Computed values

## Zn₅Se₃Te₂ [R3m, No. 160], neutral selenium on the tellurium site (site 1 of 2), 40-atom cell, from the pure elements
HSE06 results
remark: doubtful: it includes the strain energy of another functional's geometry
ΔE_f: -0.6 eV

## Ge6SSe2Te3 [P1], neutral Se-on-Ge antisite (next to 1 S, 4 Se and 1 Te), 24-atom cell, from the pure elements
PBEsol results
ΔE_f: 1.3 eV

## Al₆CrHf [P4/mmm, No. 123], neutral chromium on the hafnium site, 32-atom cell, from the pure elements
r²SCAN results
ΔE_f: 1.7 eV

## Y₃AsTe₂ [P3̄m1, No. 164], neutral arsenic-site vacancy, 54-atom cell, from the pure elements
HSE06 results
remark: doubtful: it includes the strain energy of another functional's geometry
ΔE_f: 4.4 eV

## In₃La₁₀Sb₃ [P6̄2m, No. 189], neutral indium on the lanthanum site (14-fold site), 32-atom cell, from the pure elements
MS1 results
remark: doubtful: it includes the strain energy of another functional's geometry
ΔE_f: 0.6 eV

## Sn₄Ag₂Ni₃Pd₃ [P2/m, No. 10], neutral palladium-site vacancy (11-fold site), 24-atom cell, from the pure elements
HSE06 results
remark: doubtful: it includes the strain energy of another functional's geometry
ΔE_f: 0.9 eV

## Cs2Au2SnS4 [Fddd], neutral Au vacancy, 36-atom cell, from the pure elements
PBEsol results
remark: doubtful: it relaxed to a cell whose proportions differ from the given one's by over 8%
ΔE_f: 1.6 eV

## Al₃MoSc₂ [R3̄m, No. 166], neutral scandium-site vacancy, 24-atom cell, from the pure elements
MS-B86bl results
remark: doubtful: it includes the strain energy of another functional's geometry
ΔE_f: 3.2 eV

## Ag₄Y₃Ca [P4/mmm, No. 123], neutral carbon interstitial defect, 32-atom cell, from the pure elements
r2SCAN+SOC results
remark: doubtful: it includes the strain energy of another functional's geometry
ΔE_f: 0.6 eV

## PbCa₂I₆ [P3̄1m, No. 162], neutral calcium-site vacancy, 27-atom cell, from the pure elements
mBEEF results
remark: doubtful: it includes the strain energy of another functional's geometry
ΔE_f: 7.0 eV

## Ti5Co6Cu [C2/m], neutral Co vacancy (14-fold site), 24-atom cell, from the pure elements
MS-PBEl results
remark: doubtful: it includes the strain energy of another functional's geometry
ΔE_f: 1.1 eV

## Al₂Mg₃GeO₈ [Cm, No. 8], neutral aluminum on the magnesium site (site 3 of 3), 28-atom cell, from the pure elements
SOGGA results
ΔE_f: 0.6 eV

## GaIn₂Se₃ [C2/m, No. 12], neutral gallium on the indium site (next to 1 In and 3 Se), 36-atom cell, from the pure elements
SCAN+rVV10 results
remark: doubtful: it includes the strain energy of another functional's geometry
ΔE_f: 0.1 eV

## PtHfSr₂O₆ [C2/m, No. 12], neutral oxygen self-interstitial, 30-atom cell, from the pure elements
rMS-RPBEl results
remark: doubtful: it includes the strain energy of another functional's geometry
ΔE_f: 2.0 eV

## Au5Ag2In6Sb2 [P1], neutral Sb vacancy (10-fold site), 30-atom cell, from the pure elements
r²SCAN results
remark: doubtful: it includes the strain energy of another functional's geometry
ΔE_f: 0.7 eV

## Al₆CuAg [Fm3̄m, No. 225], neutral copper-site vacancy, 32-atom cell, from the pure elements
HSE06 results
remark: doubtful: it includes the strain energy of another functional's geometry
ΔE_f: 0.7 eV

## Al₅CoHf [P4/mmm, No. 123], neutral hafnium on the aluminum site (12-fold site), 28-atom cell, from the pure elements
HSE06 results
remark: doubtful: it includes the strain energy of another functional's geometry
ΔE_f: 1.0 eV

## Au14CuGe [Amm2], neutral Au vacancy (site 4 of 7), 32-atom cell, from the pure elements
PET-MAD-S 1.6 (machine-learned potential) results
remark: doubtful: it relaxed to a cell whose proportions differ from the given one's by over 8%
ΔE_f: 0.2 eV

## SnGe₇ [Pm, No. 6], neutral germanium-site vacancy (site 11 of 14), 32-atom cell, Ge-rich
HSE06 results
remark: doubtful: it includes the strain energy of another functional's geometry
ΔE_f: 2.2 eV

## Nb₄TaCN₄ [I4mm, No. 107], neutral nitrogen-site vacancy (site 4 of 4), 50-atom cell, from the pure elements
r²SCAN results
ΔE_f: 0.9 eV

## Bi₄Ga₄CdS [Cm, No. 8], neutral bismuth-site vacancy (site 4 of 4), 30-atom cell, from the pure elements
SOGGA results
remark: doubtful: it includes the strain energy of another functional's geometry
ΔE_f: 2.1 eV

## ZnAgPd₂ [P4/mmm, No. 123], neutral silver-site vacancy, 32-atom cell, from the pure elements
PBEsol results
ΔE_f: 1.6 eV

## Ga₄CaSr [F4̄3m, No. 216], neutral strontium-site vacancy, 48-atom cell, from the pure elements
SevenNet-0 (machine-learned potential) results
ΔE_f: 1.2 eV

## SnSi₃C [C2/m, No. 12], neutral silicon-site vacancy (next to 1 C), 30-atom cell, from the pure elements
r²SCAN results
ΔE_f: -0.4 eV

## GaAu₃Sr₂ [Pmm2, No. 25], neutral gold on the gallium site, 24-atom cell, from the pure elements
HSE06 results
remark: doubtful: it includes the strain energy of another functional's geometry
ΔE_f: -0.1 eV

## V2Mo7 [P-3m1], neutral Mo-on-V antisite, 36-atom cell, Mo-rich
HSE06 results
remark: doubtful: it includes the strain energy of another functional's geometry
ΔE_f: -0.2 eV

## Cu₂YbLiP₂ [P3̄m1, No. 164], neutral phosphorus on the copper site, 24-atom cell, from the pure elements
HSE06 results
remark: doubtful: it includes the strain energy of another functional's geometry
ΔE_f: 1.7 eV

## TiHfSc₄O₁₀ [Cm, No. 8], neutral oxygen-site vacancy (site 5 of 10), 48-atom cell, from the pure elements
BEEF-vdW results
remark: doubtful: it includes the strain energy of another functional's geometry
ΔE_f: 6.6 eV

## CoFeVTi [F4̄3m, No. 216], neutral cobalt on the vanadium site, 32-atom cell, from the pure elements
PBEsol results
remark: doubtful: the cell isn't fully relaxed
ΔE_f: 0.3 eV

## SnZn₃Ag₁₂ [P4/mmm, No. 123], neutral zinc on the silver site (site 5 of 5), 32-atom cell, from the pure elements
LDA results
remark: doubtful: it includes the strain energy of another functional's geometry
ΔE_f: 0.1 eV

## Ga₂Fe₆B [P31m, No. 157], neutral iron on the gallium site, 27-atom cell, from the pure elements
AM05 results
remark: doubtful: it includes the strain energy of another functional's geometry
ΔE_f: 1.4 eV

## GaY₄TeSe₂ [P2/m, No. 10], neutral gallium on the selenium site (site 2 of 2), 32-atom cell, from the pure elements
r2SCAN-L results
remark: doubtful: it includes the strain energy of another functional's geometry
ΔE_f: 2.7 eV